Compound; Functional; ΔE‡(O2 dissociation) [eV]; Adsorption energy of dissociatively adsorbed O2 [eV]; Surface work function φ prior to O2 adsorption [eV]
O2 on a single ruthenium adlayer on the (0001) face of rhenium with 3/4 of a monolayer of chemisorbed oxygen; the mean of r2SCAN and BEEF-vdW; 0.26; -3.39; 6.37
O2 on an initially clean iridium (111) face; BEEF-vdW (VASP, free layers: 2, k points: 12, layers: 4); 0.00; -2.90; 5.71